## the reaction SiOC(CH3)(CHC(CH3)(O))* → acac* + Si* on Rh(211), acac: acetylacetonate
optB88-vdW//rev-vdW-DF2 results
remark: not checked against measurements
energy change of the surface reaction, each species adsorbed on its own: 0.28 eV